DFT results

With DFT (PBEsol), we obtain for the band of the bend of OH bonded to Si (mixed with the Si-O stretch of OH bonded to Si; motion of the slab's own bonds; the 3rd highest in wavenumber of 3 such; 2 modes per cell) at the reacting site before the step Hf-O-H* + HfCl4 → Hf-O-HfCl3* + HCl (earlier: HfCl4 binds at O-H and loses Cl as HCl, then H2O replaces the grafted group's Cl with OH, releasing HCl (three times)) on α-cristobalite SiO2(101) with a single-silanol density of 4.9 nm⁻² (simulation cell of 1.6 nm²) (remark: not checked against measurements) an infrared band strength per cell for out-of-plane polarisation of 29 km/mol.